AuCuIn$_4$ [No. 123], neutral missing Cu atom, 24-atom cell, from the pure elements by r²SCAN (remark: doubtful) => defect formation energy 0.60 eV
Ba$_3$AgSb$_2$O$_9$ [No. 164], neutral antisite Ag on the Sb sublattice, 45-atom cell, from the pure elements by LDA (remark: doubtful: it includes the strain energy of another functional's geometry) => defect formation energy 4.39 eV
La$_3$Y$_2$LuO$_9$ [No. 156], neutral missing Y atom (site 1 of 2), 30-atom cell, from the pure elements by GGA-PBEsol (remark: doubtful) => defect formation energy 11.48 eV
AuAsO$_3$ [No. 12], neutral F interstitial, 30-atom cell, from the pure elements by r2SCAN+D3(BJ) => defect formation energy -0.42 eV